DFT results

With ωB97M-V//ωB97X-D3(BJ), we obtain for gaseous ReI4 (name: rhenium tetraiodide) a contribution of iodine 5p atomic orbitals to the molecular orbital holding the excess electron in the relaxed anion of 50 %, a contribution of rhenium 5d atomic orbitals to the molecular orbital holding the excess electron in the relaxed anion of 48 % and a r_rms (added-electron orbital, anion at its optimized geometry) of 2.3 Å.
With ωB97M-V//ωB97X-D3(BJ), we obtain for gaseous PbI4 (name: lead tetraiodide) a contribution of iodine 5p atomic orbitals to the molecular orbital holding the excess electron in the relaxed anion of 72 %, a contribution of lead 6s atomic orbitals to the molecular orbital holding the excess electron in the relaxed anion of 26 % and a r_rms (added-electron orbital, anion at its optimized geometry) of 3.1 Å.
Calculations on gaseous SnBrI3 (name: bromotriiodotin) with ωB97M-V//ωB97X-D3(BJ) yield a contribution of iodine 5p atomic orbitals to the molecular orbital holding the excess electron in the relaxed anion of 56 %, a contribution of tin 5s atomic orbitals to the molecular orbital holding the excess electron in the relaxed anion of 32 %, a contribution of bromine 4p atomic orbitals to the molecular orbital holding the excess electron in the relaxed anion of 6 % and a r_rms (added-electron orbital, anion at its optimized geometry) of 2.9 Å.
Calculations on gaseous PtI4 (name: platinum tetraiodide) with ωB97M-V//ωB97X-D3(BJ) yield a contribution of iodine 5p atomic orbitals to the molecular orbital holding the excess electron in the relaxed anion of 98 % and a r_rms (added-electron orbital, anion at its optimized geometry) of 3.0 Å.
Calculations on gaseous CFClI2 (name: chlorofluorodiiodomethane) with ωB97M-V//ωB97X-D3(BJ) yield a contribution of iodine 5p atomic orbitals to the molecular orbital holding the excess electron in the relaxed anion of 53 %, a contribution of carbon 2p atomic orbitals to the molecular orbital holding the excess electron in the relaxed anion of 17 %, a contribution of carbon 2s atomic orbitals to the molecular orbital holding the excess electron in the relaxed anion of 17 %, a contribution of chlorine 3p atomic orbitals to the molecular orbital holding the excess electron in the relaxed anion of 6 % and a r_rms (added-electron orbital, anion at its optimized geometry) of 2.3 Å.
Calculations on gaseous GaI3 (name: gallium triiodide) with ωB97M-V//ωB97X-D3(BJ) yield a contribution of iodine 5p atomic orbitals to the molecular orbital holding the excess electron in the relaxed anion of 45 %, a contribution of gallium 4s atomic orbitals to the molecular orbital holding the excess electron in the relaxed anion of 30 %, a contribution of gallium 4p atomic orbitals to the molecular orbital holding the excess electron in the relaxed anion of 19 %, an added-electron orbital character not attributable to occupied free-atom shells (geometry-optimized anion) of 6 % and a r_rms (added-electron orbital, anion at its optimized geometry) of 2.5 Å.
Calculations on gaseous SiMe2I2 (name: diiododimethylsilane) with ωB97M-V//ωB97X-D3(BJ) yield a contribution of iodine 5p atomic orbitals to the molecular orbital holding the excess electron in the relaxed anion of 37 %, a contribution of silicon 3p atomic orbitals to the molecular orbital holding the excess electron in the relaxed anion of 32 %, a contribution of silicon 3s atomic orbitals to the molecular orbital holding the excess electron in the relaxed anion of 20 % and a r_rms (added-electron orbital, anion at its optimized geometry) of 2.5 Å.
With ωB97M-V//ωB97X-D3(BJ), we obtain for gaseous CHBrI2 (name: bromodiiodomethane) a contribution of iodine 5p atomic orbitals to the molecular orbital holding the excess electron in the relaxed anion of 48 %, a contribution of carbon 2p atomic orbitals to the molecular orbital holding the excess electron in the relaxed anion of 28 %, a contribution of carbon 2s atomic orbitals to the molecular orbital holding the excess electron in the relaxed anion of 12 %, a contribution of bromine 4p atomic orbitals to the molecular orbital holding the excess electron in the relaxed anion of 8 % and a r_rms (added-electron orbital, anion at its optimized geometry) of 2.3 Å.
Calculations on gaseous SiBrI2 (name: bromodiiodosilyl radical) with ωB97M-V//ωB97X-D3(BJ) yield a contribution of iodine 5p atomic orbitals to the molecular orbital holding the excess electron in the relaxed anion of 37 %, a contribution of silicon 3p atomic orbitals to the molecular orbital holding the excess electron in the relaxed anion of 26 %, a contribution of silicon 3s atomic orbitals to the molecular orbital holding the excess electron in the relaxed anion of 24 %, a contribution of bromine 4p atomic orbitals to the molecular orbital holding the excess electron in the relaxed anion of 12 % and a r_rms (added-electron orbital, anion at its optimized geometry) of 2.4 Å.
With ωB97M-V//ωB97X-D3(BJ), we obtain for gaseous GeCl3I (name: trichloroiodogermane) a contribution of iodine 5p atomic orbitals to the molecular orbital holding the excess electron in the relaxed anion of 33 %, a contribution of germanium 4s atomic orbitals to the molecular orbital holding the excess electron in the relaxed anion of 29 %, a contribution of chlorine 3p atomic orbitals to the molecular orbital holding the excess electron in the relaxed anion of 28 %, a contribution of germanium 4p atomic orbitals to the molecular orbital holding the excess electron in the relaxed anion of 7 % and a r_rms (added-electron orbital, anion at its optimized geometry) of 2.5 Å.
Calculations on gaseous SiCl3I (name: trichloroiodosilane) with ωB97M-V//ωB97X-D3(BJ) yield a contribution of iodine 5p atomic orbitals to the molecular orbital holding the excess electron in the relaxed anion of 30 %, a contribution of silicon 3s atomic orbitals to the molecular orbital holding the excess electron in the relaxed anion of 29 %, a contribution of chlorine 3p atomic orbitals to the molecular orbital holding the excess electron in the relaxed anion of 20 %, a contribution of silicon 3p atomic orbitals to the molecular orbital holding the excess electron in the relaxed anion of 16 % and a r_rms (added-electron orbital, anion at its optimized geometry) of 2.4 Å.
Calculations on gaseous RhI4 (name: rhodium tetraiodide) with ωB97M-V//ωB97X-D3(BJ) (remark: a ground state's spin is unsure) yield a contribution of iodine 5p atomic orbitals to the molecular orbital holding the excess electron in the relaxed anion of 50 %, a contribution of rhodium 4d atomic orbitals to the molecular orbital holding the excess electron in the relaxed anion of 49 % and a r_rms (added-electron orbital, anion at its optimized geometry) of 2.2 Å.